Within MS2, V_Ge⁰ (site 4 of 4) in Ge₆TeSe₅ [Cm] (pure-element reservoirs, 36-atom supercell) (remark: doubtful: it includes the strain energy of another functional's geometry) is found to have a formation energy of 0.5 eV. A neutral Ba vacancy in LiBaF3 [Pm-3m] (40-atom cell, from the pure elements) was studied in AM05 (remark: doubtful: it includes the strain energy of another functional's geometry), where its formation energy equals 13.0 eV. Within PET-OMat-S (machine-learned potential), V_P⁰ in hexagonal GaP (36-atom supercell, Ga-rich conditions) is found to have a formation energy of 2.3 eV. V_Al⁰ (site 2 of 2) in AlGaN₂ [P3m1] (pure-element reservoirs, 32-atom supercell) was studied in SevenNet-l3i5 (machine-learned potential), where its formation energy equals 9.0 eV. Within SevenNet-0 (machine-learned potential), a neutral Ru interstitial in RuAl2 [P4/mmm] (24-atom cell, Ru-rich) is found to have a formation energy of -0.7 eV. Si_Ge⁰ (next to 1 Ge and 3 Si) in Ge₃Si₃C₂ [P3m1] (pure-element reservoirs, 32-atom supercell) was studied in PET-OMat-S (machine-learned potential), where its formation energy equals -0.2 eV. V_Si⁰ (site 2 of 2) in SnSi₂Ge₃ [P3m1] (pure-element reservoirs, 24-atom supercell) was studied in LDA (remark: doubtful: it includes the strain energy of another functional's geometry), where its formation energy equals 2.3 eV. Within PBEsol+D3(BJ), V_Te⁰ (site 5 of 8) in Sb₆SeTe₈ [P1] (pure-element reservoirs, 30-atom supercell) (remark: doubtful: it includes the strain energy of another functional's geometry) is found to have a formation energy of 1.8 eV. Within AM05, a neutral Al-on-As antisite in InAlPAs [Cc] (32-atom cell, from the pure elements) (remark: doubtful: it includes the strain energy of another functional's geometry) is found to have a formation energy of 3.3 eV. Within PBE, Laᵢ⁰ in A-type La₂O₃ (30-atom supercell, La-rich conditions) (remark: doubtful: it includes the strain energy of another functional's geometry) is found to have a formation energy of 6.4 eV. Within MACE-MPA-0 (machine-learned potential), V_K⁰ in K₂TaNbO₆ [P4/mmm] (pure-element reservoirs, 40-atom supercell) is found to have a formation energy of 3.3 eV. V_In⁰ (site 2 of 3) in In₃GaSe₄ [P3m1] (pure-element reservoirs, 32-atom supercell) was studied in SevenNet-l3i5 (machine-learned potential) (remark: doubtful: it includes the strain energy of another functional's geometry), where its formation energy equals 1.7 eV. A neutral O interstitial in MgO [Fm-3m] (54-atom cell, Mg-rich) was studied in AM05 (remark: doubtful: it includes the strain energy of another functional's geometry), where its formation energy equals 8.4 eV. Within PET-MAD-S 1.6 (machine-learned potential), V_Al⁰ (site 1 of 2) in Al₃Sn [I4/mmm] (32-atom supercell, Al-rich conditions) is found to have a formation energy of -0.2 eV. V_Ba⁰ in C15 Laves phase BaPd₂ [Fd3̄m] (24-atom supercell, Ba-rich conditions) was studied in PBEsol, where its formation energy equals 2.0 eV. Within PET-MAD-S 1.6 (machine-learned potential), a neutral Sb vacancy in GaSb [I-4m2] (under +3% of biaxial strain in the (001) plane, 32-atom cell, Ga-rich) is found to have a formation energy of 3.1 eV. Within r2SCAN+SOC, V_Si⁰ (next to 3 Mo, 5 Si and 2 W) in W₂MoSi₆ [Fmmm] (pure-element reservoirs, 27-atom supercell) (remark: doubtful: it includes the strain energy of another functional's geometry) is found to have a formation energy of 2.8 eV. Within rev-vdW-DF2, a neutral Se vacancy (site 3 of 4) in WMoSe2Te2 [P3m1] (36-atom cell, from the pure elements) is found to have a formation energy of 3.3 eV. Within PBE+D3(BJ), V_In⁰ (site 1 of 4) in In₄TeSe₂S [P3m1] (pure-element reservoirs, 32-atom supercell) is found to have a formation energy of 2.7 eV. Within MACE-MPA-0 (machine-learned potential), W_Se⁰ (site 1 of 3) in W₂SSe₃ [P3̄m1] (pure-element reservoirs, 36-atom supercell) (remark: doubtful: it includes the strain energy of another functional's geometry) is found to have a formation energy of 4.6 eV. Within TPSS, a neutral Se vacancy (next to 3 W) in WMoSe4 [P-6m2] (24-atom cell, from the pure elements) (remark: doubtful: it includes the strain energy of another functional's geometry) is found to have a formation energy of 3.1 eV. Within revPBE+D3(BJ), Te_Li⁰ in Li₃BaGaTe₄ [P4̄3m] (pure-element reservoirs, 36-atom supercell) (remark: doubtful: it includes the strain energy of another functional's geometry) is found to have a formation energy of 2.3 eV. V_Y⁰ in Y₂GeSiO₇ [Cm] (pure-element reservoirs, 33-atom supercell) was studied in PBEsol, where its formation energy equals 14.9 eV. Within MACE-MPA-0+D3(BJ) (machine-learned potential), V_N⁰ in hexagonal InN (36-atom supercell, In-rich conditions) is found to have a formation energy of 1.3 eV. A neutral Ti vacancy in Zr3TiC4 [Pm-3m] (32-atom cell, from the pure elements) was studied in LDA, where its formation energy equals 8.6 eV. A neutral Mo vacancy (site 1 of 2) in MoN [P63/mmc] (32-atom cell, N-rich) was studied in LDA (remark: doubtful: it includes the strain energy of another functional's geometry), where its formation energy equals 0.4 eV. Within PBE, Si_Sn⁰ in SnSi₇ [P4̄3m] (32-atom supercell, Sn-rich conditions) is found to have a formation energy of -0.7 eV. V_Sn⁰ in GeSi₂C₂Sn [I4̄m2] (pure-element reservoirs, 30-atom supercell) was studied in BLYP (remark: doubtful: it includes the strain energy of another functional's geometry), where its formation energy equals 1.8 eV. V_O⁰ (next to 3 Al and 1 Zn) in Zn₂GaAl₃O₈ [R3̄m] (pure-element reservoirs, 28-atom supercell) was studied in r2SCAN+rVV10 (remark: doubtful: it includes the strain energy of another functional's geometry), where its formation energy equals 6.6 eV. Within PBE, Cᵢ⁰ in HfZr₃N₄ [I4/mmm] (pure-element reservoirs, 32-atom supercell) is found to have a formation energy of 4.2 eV. Within PET-OMAD-S (machine-learned potential), C_N⁰ in Nb₂CN [P3̄m1] (pure-element reservoirs, 36-atom supercell) is found to have a formation energy of 1.7 eV. Within PBEsol+D3(BJ), a neutral Si interstitial in Mg2SnSiN4 [I-4] (32-atom cell, from the pure elements) (remark: doubtful: it includes the strain energy of another functional's geometry) is found to have a formation energy of 4.0 eV.